Task: estimate the r2SCAN-D4/SMD//B3LYP-D4 result for the aqueous cleavage of the Si-Si bond of SiH(SiH3)F-SiH3 (a cluster model of silicon) by acid hydrolysis with H3O⁺ (3 further explicit waters, etchant at 1 mol/L, associative path) (remark: this method missed its lab check; no saddle was found, so a constrained structure stands in for it; probably too high, as the hydronium must stay beside the bond).
Answer: Gibbs energy of the first transition state relative to the separated reactants (Si-O forms, 25 °C) 74.0 kJ/mol

Task: estimate the ωB97M-V/C-PCM//B3LYP-D4 result for aqueous ClO⁻ oxidation of the corner SiF-Si bond on an H-terminated Si10 cage representing Si(111) (3 further explicit waters, etchant at 1 mol/L, multistep oxidation) (remark: this method missed its lab check; the vibrations don't confirm a saddle).
Answer: Gibbs energy of the first transition state relative to the separated reactants (Si-O forms, 25 °C) 41.0 kJ/mol

Task: estimate the PBE0-D3(BJ)/SMD//B3LYP-D4 result for the aqueous cleavage of the Si-O bond of Si((CH2)3NH2)(OH)2-OSiH3 (a cluster model of a low-k film or a silane's monolayer) by acid hydrolysis with H3O⁺ (3 further explicit waters, etchant at 1 mol/L, associative path) (remark: this method missed its lab check; a structure keeps a stray imaginary mode).
Answer: Gibbs energy of the first transition state relative to the separated reactants (Si-O forms, 25 °C) 28.7 kJ/mol